| Formula | Case | Theory | Remark | Reaction energy of the ligand uptake step [eV] |
|---|---|---|---|---|
| α-AlF₃(011̄2) at its sixfold-coordinated site | reaction Al* + F* + HNMe2(g) → Al(NMe2)* + HF(g) at a top Al atom (originally bonded to 6 F), 1.92 nm² slab cell | RPBE//r2SCAN+rVV10 | not checked against measurements | 1.73 |
| fluorinated (1̄11)-oriented slab of monoclinic HfO₂ with 18.3 × 10¹⁴ fluorine atoms per cm² | reaction HfH2* + F* + H2(g) → HfH3* + HF(g) at a top Hf atom (originally bonded to 6 F; already out on the surface, 6.3 Å from its lattice site), rebuilt surface geometry, in-plane cell area 1.31 nm² | RPBE//r2SCAN+rVV10 | not checked against measurements; includes a rearrangement of the surface; the surface has many rebuilt forms, and lower ones may exist; the surface is metastable, as it has a lower form | 1.35 |
| β-ZrF₄(1̄11) surface | reaction Zr(NMe2)2* + F* + Ga(NMe2)3(g) → Zr(NMe2)3* + GaF(NMe2)2(g) at a top Zr atom (originally bonded to 6 F), 1.80 nm² slab cell | r2SCAN+rVV10 | not checked against measurements; a state may be metastable | 0.70 |